Calculated properties

compound  system  functional  remark  preferred charge state for a Fermi level at the Si valence-band edge [e]  thermodynamically stable charge state for EF at the Si CBM [e]
interstitial H near the interface of HfO2 on Si(001)  0.1 Å into the amorphous HfO2 from interface 2, the lower (001) face of Si against HfO2, bonded to 1 O at charge +1, bonded to 1 H at charge -1  HISS  one site in one model; shallow levels aren't counted; the defect moves or rebonds away from this site; its depth differs with its charge  1  -1